Computed values

With rVV10, we obtain for Bi substituting for Se in Ge2SSe (P3m1) (1 in 9) an average DOS within approximately ±0.4 eV of the Fermi level of 0.148 states/eV per atom.
With r2SCAN, we obtain for O substituting for Cl in Cs2NaBiCl6 (Fm-3m) (1 in 18) a total magnetic moment per cell of 1 μB and a maximum local spin moment of 0.344 μB.
Calculations on NaLi3C4N4 (Pm, monoclinic) with v2-sregTM yield a CBM effective mass of 1.65 m0.
With HISS, we obtain for the (001) facet of zinc tungstate (P21/c, monoclinic) (film 7.7 angstroms in thickness) (remark: doubtful: it includes the strain energy of another functional's geometry) a specific surface energy of 0.9 J/m².
With PBEsol, we obtain for Ni_{Fe} in Mn3FeAl4 (P4/mmm, tetragonal) (on 1 of 4 sublattice sites) (remark: doubtful) an electron spin polarization in an energy window around EF of -30.78 % and a total magnetic moment per cell of 26.25 μB.
Calculations on FeIr6Ga5 (C2/m, monoclinic) with r2SCAN+rVV10 yield an average DOS within approximately ±0.4 eV of the Fermi level of 0.470 states/eV per atom, an electron spin polarization in an energy window around EF of -19.49 % and a maximum local spin moment of 3.399 μB.
Calculations on the (001) facet of Zr4CuSe4S4 (F-43m, cubic) (film 5.2 angstroms in thickness) with PBEsol yield a specific surface energy of 0.6 J/m².
With SOGGA11, we obtain for W_{Fe} (4-fold site) in ferroferric oxide (Fd-3m, cubic) (on 1 of 12 sublattice sites) (remark: doubtful: it includes the strain energy of another functional's geometry) a substitution energy E_sub of 0.4 eV.
Calculations on β-Cr2N (P-31m) with r2SCAN yield an average DOS within approximately ±0.4 eV of the Fermi level of 1.028 states/eV per atom.
Calculations on the (100) facet of IrRhCo2 (I-4m2, tetragonal) (film 3.6 angstroms in thickness) with r2SCAN yield a specific surface energy of 2.3 J/m².
Calculations on the (101) facet of ScCuOS (P4/nmm, tetragonal) (film 16.5 angstroms in thickness) with HSE06 (remark: doubtful: it includes the strain energy of another functional's geometry) yield a specific surface energy of 0.1 J/m².
Calculations on Cr substituting for Pt in Bi2Pt2O7 (Fd-3m) (1 in 8) with r2SCAN+rVV10 yield a substitution energy E_sub of -4.3 eV.